Calculated properties

Q: What does SevenNet-0 (machine-learned potential) give for Ni2CuSn (R3m) (+2% biaxial strain in the (0001) plane, other dimensions held)?
A: The strain energy is 9.149 meV atom⁻¹ and the avg. in-plane stress (+ = tension) is 5.392 GPa.

Task: estimate the MACE-MPA-0+D3(BJ) (machine-learned potential) result for Cd2MgCaCl8 (P2/m, No. 10) (+2.25% shear strain between [010] and [100]).
Answer: strain energy 0.652 meV atom⁻¹ and shear stress τ 0.382 GPa

Q: What does PBE give for a free-standing 2D crystal of SnMg2Br6 (-1.5% biaxial strain in its plane)?
A: The strain energy is 2.518 meV atom⁻¹ and the average in-plane stress (tensile positive) is -0.552 N/m.

Q: What does r²SCAN give for KH2PO3Te (Cm, No. 8) (+1.2% uniaxial strain along [010])?
A: The strain energy is 0.224 meV atom⁻¹ and the tension-positive uniaxial stress is 0.500 GPa.

Q: What does PBEsol give for Al2AsPO8 (I-4, No. 82) (+1.2% biaxial strain in the (001) plane)?
A: The strain energy is 0.247 meV atom⁻¹ and the avg. in-plane stress (+ = tension) is 0.418 GPa.

Q: What does PBEsol give for Ge2SeTe (Cm, No. 8) (-0.75% uniaxial strain along [010])?
A: The strain energy is 0.396 meV atom⁻¹ and the tension-positive uniaxial stress is -0.623 GPa.

Task: estimate the MACE-MPA-0 (machine-learned potential) result for In6PAs2Sb3 (Cm, No. 8) (-0.5% biaxial strain in the (100) plane).
Answer: strain energy 0.312 meV atom⁻¹ and avg. in-plane stress (+ = tension) -0.385 GPa

Task: estimate the vdW-DF-cx result for h-BN (+2.4% biaxial strain in the (0001) plane, other dimensions held).
Answer: strain energy 32.97 meV atom⁻¹ and avg. in-plane stress (+ = tension) 24.19 GPa

Q: What does PET-OMat-S (machine-learned potential) give for NbZrHf2O8 (Pmm2, No. 25) (-2% biaxial strain in the (001) plane)?
A: The strain energy is 15.53 meV atom⁻¹ and the avg. in-plane stress (+ = tension) is -11.34 GPa.

Q: What does r²SCAN give for a free-standing 2D crystal of SnHfS2Se2 (+1.5% uniaxial strain along a shortest lattice vector, other dimensions held)?
A: The strain energy is 2.171 meV atom⁻¹ and the 2D uniaxial stress σ (positive in tension) is 1.127 N/m.

Q: What does PET-OMAD-S (machine-learned potential) give for Mo2Nb3ZrN6 (P3m1, No. 156) (+1.2% biaxial strain in the (0001) plane)?
A: The strain energy is 5.142 meV atom⁻¹ and the avg. in-plane stress (+ = tension) is 6.297 GPa.

Q: What does PET-MAD-S 1.6 (machine-learned potential) give for GaIn3P4 (Cm, No. 8) (+1% biaxial strain in the (100) plane)?
A: The strain energy is 2.290 meV atom⁻¹ and the avg. in-plane stress (+ = tension) is 1.461 GPa.

Task: estimate the PBE result for Zn3MgO4 (P-43m, No. 215) (+3% uniaxial strain along [001], other dimensions held).
Answer: strain energy 4.945 meV atom⁻¹ and tension-positive uniaxial stress 4.522 GPa

Q: What does PET-OMAD-S (machine-learned potential) give for WSnO4 (P4/mmm) (-2.4% biaxial strain in the (110) plane)?
A: The strain energy is 20.44 meV atom⁻¹ and the avg. in-plane stress (+ = tension) is -13.48 GPa.

Task: estimate the PET-OMat-S (machine-learned potential) result for Al7PAs6 (R3m, No. 160) (+2.4% uniaxial strain along [0001], other dimensions held).
Answer: strain energy 5.654 meV atom⁻¹ and tension-positive uniaxial stress 3.222 GPa

Q: What does PBEsol give for rock-salt CsI (+3% biaxial strain in the (111) plane)?
A: The strain energy is 2.898 meV atom⁻¹ and the avg. in-plane stress (+ = tension) is 0.277 GPa.

Q: What does MACE-MPA-0 (machine-learned potential) give for NbTaN2 (P-6, No. 174) (+2.25% shear strain between [11-20] and [1-100])?
A: The strain energy is 1.408 meV atom⁻¹ and the shear stress τ is 1.743 GPa.

Q: What does PBEsol give for a sheet of Mo2SSe3 (+0.8% uniaxial strain along a shortest lattice vector)?
A: The strain energy is 0.624 meV atom⁻¹ and the 2D uniaxial stress σ (positive in tension) is 0.917 N/m.

Q: What does r²SCAN give for Sn2LaKO6 (P4/mmm, No. 123) (+2.4% biaxial strain in the (001) plane, other dimensions held)?
A: The strain energy is 16.70 meV atom⁻¹ and the avg. in-plane stress (+ = tension) is 8.225 GPa.

Task: estimate the Stillinger-Weber (force field) result for CdZnS2 (P3m1) (+2% uniaxial strain along [0001]).
Answer: strain energy 2.753 meV atom⁻¹ and tension-positive uniaxial stress 1.917 GPa

Task: estimate the PET-OMat-S+D3(BJ) (machine-learned potential) result for Pb3CdCs4Br12 (Im-3m, No. 229) (-1.2% biaxial strain in the (001) plane).
Answer: strain energy 2.031 meV atom⁻¹ and avg. in-plane stress (+ = tension) -0.705 GPa

Task: estimate the SevenNet-l3i5+D3(BJ) (machine-learned potential) result for 3R-MoS2 (R3m, No. 160) (-1.5% biaxial strain in the (0001) plane).
Answer: strain energy 6.979 meV atom⁻¹ and avg. in-plane stress (+ = tension) -4.443 GPa

Task: estimate the LDA result for a free-standing 2D crystal of MoWS4 (+1% biaxial strain in its plane).
Answer: strain energy 3.251 meV atom⁻¹ and average in-plane stress (tensile positive) 1.796 N/m

Q: What does PET-OMat-S (machine-learned potential) give for rock-salt HfN (Fm-3m) (+2.4% biaxial strain in the (111) plane)?
A: The strain energy is 16.44 meV atom⁻¹ and the avg. in-plane stress (+ = tension) is 9.370 GPa.

Q: What does GFN1-xTB (tight binding) give for AlGa3P4 (Amm2, No. 38) (-0.75% biaxial strain in the (001) plane)?
A: The strain energy is 0.827 meV atom⁻¹ and the avg. in-plane stress (+ = tension) is -0.809 GPa.

Task: estimate the PBEsol result for Li2Ba2Cd3Sn3 (Cm) (-0.75% biaxial strain in the (100) plane) (remark: doubtful: the k-mesh, or the interpolation on it, may be too coarse).
Answer: strain energy 0.541 meV atom⁻¹ and avg. in-plane stress (+ = tension) -0.306 GPa

Q: What does PBE give for GeBiSbTe4 (P2, No. 3) (+1.2% biaxial strain in the (001) plane)?
A: The strain energy is 1.073 meV atom⁻¹ and the avg. in-plane stress (+ = tension) is 0.457 GPa.

Task: estimate the Tersoff (force field) result for GeSi7 (R3m, No. 160) (+1% biaxial strain in the (0001) plane).
Answer: strain energy 2.621 meV atom⁻¹ and avg. in-plane stress (+ = tension) 2.045 GPa

Task: estimate the PBEsol result for CdHgS2 (P-4m2) (-2.25% biaxial strain in the (001) plane).
Answer: strain energy 3.853 meV atom⁻¹ and avg. in-plane stress (+ = tension) -1.068 GPa

Task: estimate the SevenNet-l3i5 (machine-learned potential) result for Al2Zn2O5 (P6_3/mmc, No. 194) (-1% biaxial strain in the (10-10) plane).
Answer: strain energy 1.736 meV atom⁻¹ and avg. in-plane stress (+ = tension) -2.636 GPa

Task: estimate the MACE-MPA-0 (machine-learned potential) result for Ge3C (P-4m2, No. 115) (-2.4% biaxial strain in the (110) plane).
Answer: strain energy 8.896 meV atom⁻¹ and avg. in-plane stress (+ = tension) -3.618 GPa

Q: What does MACE-MPA-0 (machine-learned potential) give for PbSr (Cmcm, No. 63) (+1% uniaxial strain along [100])?
A: The strain energy is 0.524 meV atom⁻¹ and the tension-positive uniaxial stress is 0.456 GPa.